DFT results

| crystal | system | theory | remark | result |
|---|---|---|---|---|
| a 4-atom In cluster on monolayer 1T-HfS2 | lowest form found, unreacted with the surface | r2SCAN+rVV10 | this method missed its lab check; a larger cell may hold a lower, longer shape | binding energy per atom against isolated adatoms (positive if bound) -0.16 eV; energy to detach one atom as an isolated adatom -0.27 eV; binding energy per atom against free atoms (positive if bound) 2.10 eV; energy to split into adsorbed clusters of 2 and 2 atoms -0.29 eV |
| a 2-atom Ag cluster on bare C54-TiSi2(001) | lowest form found, including any reaction with the surface | r2SCAN+rVV10 | this method missed its lab check; may include a change of the surface itself; it reacts with the surface, and a lower structure may well be missing; the thin slab distorts; the surface is metastable, as it has a lower form | binding energy per atom against isolated adatoms (positive if bound) -0.33 eV; energy per atom relative to the bulk metal 0.38 eV; binding energy per atom against free atoms (positive if bound) 2.79 eV |
| Re_3 cluster on uncovered β-Si3N4(0001) | minimum-energy configuration found, non-reacted with the surface | DFT (PBEsol) | the same calculation in r2SCAN+rVV10 missed its lab check; the surface is metastable, as it has a lower form | binding energy per atom against isolated adatoms (positive if bound) 0.96 eV; energy per atom relative to the bulk metal 1.49 eV; binding energy per atom against free atoms (positive if bound) 7.30 eV |
| 3-atom Zn cluster on the bare TiC(100) surface | minimum-energy configuration found, non-reacted with the surface | r2SCAN+rVV10 | this method missed its lab check | binding energy per atom against isolated adatoms (positive if bound) 0.74 eV; energy to detach one atom as an isolated adatom 1.16 eV; energy per atom relative to the bulk metal 0.52 eV; binding energy per atom against free atoms (positive if bound) 1.17 eV |
| 2-atom Ti cluster on hydroxylated monoclinic HfO2(-111), with 2.3 terminal OH and 2.3 bridging OH per nm² | most stable isomer identified, with any surface reaction | DFT (PBEsol) | the same calculation in r2SCAN+rVV10 missed its lab check; may include a change of the surface itself; it reacts with the surface, and a lower structure may well be missing | binding energy per atom against isolated adatoms (positive if bound) 1.04 eV |
| 3-atom Pd cluster on the bare InP(110) surface | most stable isomer identified, with any surface reaction | rev-vdW-DF2 | the same calculation in r2SCAN+rVV10 missed its lab check; an atom lies within the surface; includes the cost of raising sunken adatoms to the surface; it reacts with the surface, and a lower structure may well be missing | binding energy per atom against isolated adatoms (positive if bound) 0.45 eV |
| a 2-atom Sn cluster on bare Ge(100), with buckled dimers (p(2×2)) | lowest form found, unreacted with the surface | DFT (PBEsol) | the same calculation in r2SCAN+rVV10 missed its lab check | binding energy per atom against isolated adatoms (positive if bound) 0.36 eV; energy to detach one atom as an isolated adatom 0.73 eV |
| a 2-atom Fe cluster on Si(111), with one H on each top Si atom | lowest form found, including any reaction with the surface | HSE06+D3(BJ)//r2SCAN+rVV10 | the same calculation in r2SCAN+rVV10 missed its lab check; an atom lies within the surface; the lowest form lies wholly beneath the top layer; it reacts with the surface, and a lower structure may well be missing | binding energy per atom against isolated adatoms (positive if bound) 0.09 eV; binding energy per atom against free atoms (positive if bound) 2.18 eV |